Computed values

- stishovite (silica), neutral F interstitial, biaxially strained by +1.2% in the (001) plane, supercell of 24 atoms, silicon-rich: vdW-DF (remark: doubtful: it includes the strain energy of another functional's geometry) E_form 5.21 eV
- monoclinic NaSbO2 (sodium antimonite) (space group C2/c, no. 15), neutral Na vacancy defect, 32-atom cell, μi = μi(pure element): LAK (remark: doubtful: it includes the strain energy of another functional's geometry) E_form 3.39 eV